Calculated properties

Calculations on Ni interstitial at the C core of the vacancy-type Frank partial in silicon carbide [P6_3mc, hexagonal] (4H polytype, b = 1/4[0001], ξ along ⟨11-20⟩, faulted (0001) plane, lowest-energy core among those searched, 12.3 Å line length per defect) with HSE06 on r2SCAN geometries (remark: the same calculation in r2SCAN missed its lab check in Si; the clean core has a lower form, which was corrected for; the core shifts or is rebuilt, so it depends on the defects' spacing) yield a binding energy to the dislocation (positive if they attract, charge 0) of 3.68 eV and a binding energy to the dislocation (positive if they attract, charge +1) of 4.50 eV.